Computed values

## Zr diffusion along the Σ3 (111)[1-10] symmetric tilt grain boundary in fcc Cu
GGA-PBEsol results
remark: the same calculation in r2SCAN missed its lab check
segregation energy relative to the most stable site in bulk Cu (negative = favourable): 0.04 eV